First-principles data

CoIrO<sub>3</sub> (Pmn2<sub>1</sub>) was studied in r²SCAN+U, where its formation enthalpy equals -1.10 eV atom⁻¹.
Within r²SCAN+rVV10, Ti2SiS5 (P1) is found to have a formation enthalpy of -1.26 eV atom⁻¹.
Mg<sub>4</sub>TaN<sub>4</sub> (P-1) was studied in r2SCAN meta-GGA, where its formation enthalpy equals -1.06 eV atom⁻¹.
Within r²SCAN+U, RbFeSiO4 (P63) is found to have a formation enthalpy of -2.44 eV atom⁻¹.